Calculated properties

fluorite CaF2 | HSE06 | computed least direct gap: 9.72 eV [measured: smallest direct gap = 11.7 eV (fluorite, single crystal, Γ15-Γ1 interband transition, above exciton peak, reflection spectra)]
monoclinic Cs3Li2Hf2Cl13 (#5) | HSE06 | computed least direct gap: 4.34 eV
hexagonal RbNbO3 (#194) | r2SCAN | computed least direct gap: 2.12 eV
tetragonal CaCd4O5 (#87) | HSE06 | computed least direct gap: 2.59 eV
elpasolite K2NaAlF6 | r2SCAN | computed least direct gap: 8.19 eV
HgBr2 (Pnma) | HSE06 | computed least direct gap: 3.11 eV [measured: HgBr2 (Cmc21): band gap = 3.6 eV]
monoclinic NaLi(BF4)2 (#14) | r2SCAN0 | computed least direct gap: 12.03 eV | density: 2.48 g/cm³ | energy above competing phases: 4 meV/atom
monoclinic LuCu2ScS4 (#6) | HSE06 | computed least direct gap: 2.24 eV
gamma-Mg2GeO4 | HSE06 | computed least direct gap: 5.28 eV [measured: Mg2GeO4 (spinel, Fd-3m): optical gap = 5.1 eV (film, spectroscopic ellipsometry)]
KIn4Cl5 (P-1) | r2SCAN+rVV10 | computed least direct gap: 1.70 eV
KBaYWO6 (F-43m) | HSE06 | computed least direct gap: 3.98 eV
tetragonal InSe (#139) | HSE06 | computed least direct gap: 1.37 eV [measured: InSe (rhombohedral, R3m): smallest direct gap = 1.35 eV]